Computed values

Q: What does HSE06 give for Cs3K2AuAs2 (11-20) [R-3m, No. 166] (14.9 Å thin film)?
A: The conduction band minimum below the vacuum level is 1.7 eV.

Task: estimate the HISS result for NaCdAs (0 0 1) [Pnma, No. 62] (8.0 Å thin film).
Answer: IP 3.5 eV